{"formula": "PdPtOCl2", "sg": "C2/c, no. 15", "xc": "r²SCAN", "mean Pd–neighbor distance (2 nearest neighbors) [Å]": 2.028, "mean Pt–neighbor distance (2 nearest neighbors) [Å]": 2.027}